{"formula": "zinc-blende InP", "case": "Cl incorporated on the P sublattice, net charge +2 e", "xc": "PBEsol", "diagonal element of the isotropic on-site force-constant matrix of Cl [eV/Å²]": 1.9}
{"formula": "c-BN", "case": "Cl incorporated on the N sublattice, net charge +2 e", "xc": "HSE06", "remark": "from a small supercell, whose images affect the defect strongly", "diagonal element of the isotropic on-site force-constant matrix of Cl [eV/Å²]": 29.2}